First-principles data

C14H10CdN12S2 (space group C2/c) was studied in r2SCAN+rVV10, where its enthalpy of formation equals 0.08 eV per atom.
Within r²SCAN, CaInGaSn (space group Pmmm) is found to have an enthalpy of formation of -0.35 eV per atom.
Within r2SCAN+U+rVV10, FeAl2Cl8 (space group C2/m) is found to have an enthalpy of formation of -1.59 eV per atom.
Within r²SCAN, SrAu2Sn2 (space group C2/m) is found to have an enthalpy of formation of -0.56 eV per atom.
Within r2SCAN+rVV10, C13H19AlCl2N2 (space group C2/c) is found to have an enthalpy of formation of -0.26 eV per atom.
Within r2SCAN+U, Sr2UF8 (space group C2/m) is found to have an enthalpy of formation of -4.16 eV per atom.
Cu3RhF8 (space group P1) was studied in r2SCAN+U, where its enthalpy of formation equals -1.68 eV per atom.
PaTcH5 (space group Immm) was studied in r²SCAN, where its enthalpy of formation equals -0.29 eV per atom.